## amorphous InGaZnO<sub>4</sub> generated with a cooling rate of 3 K/ps, O atom (bonded to 1 In, 1 Ga and 1 Zn; 3.04 Å from the defect) at an O vacancy (charge 0; the missing O was bonded to 2 Ga and 1 Zn; nearest metals Ga at 1.4 Å, Zn at 1.4 Å, Ga at 2.1 Å, Zn at 3.5 Å and Zn at 3.6 Å)
r2SCAN meta-GGA results
remark: such values missed their lab check; a learned potential made the glass
C_Q (e²qQ/h) of ¹⁷O: 3.36 MHz
electric-field-gradient (EFG) asymmetry η: 0.52